Simulation summary

Sn₆Bi₂Se₉ (Cmcm, orthorhombic) by HSE06 -> calculated minimum vertical gap between the valence and conduction bands 0.35 eV
wolframite-type iron(III) niobate by HSE06 -> calculated minimum vertical gap between the valence and conduction bands 3.60 eV; vs observed: optical gap 2.04 eV (monoclinic, powder, diffuse reflectance)
CeRb₂As₂O₆ (P3̄m1, trigonal) by HSE06 -> calculated minimum vertical gap between the valence and conduction bands 2.86 eV, calculated band gap in the presence of spin-orbit coupling 2.78 eV
HfHSeBr (R3m, rhombohedral) by HSE06 -> calculated minimum vertical gap between the valence and conduction bands 3.01 eV, calculated band gap in the presence of spin-orbit coupling 2.49 eV, calculated minimum direct band gap with spin-orbit coupling 2.85 eV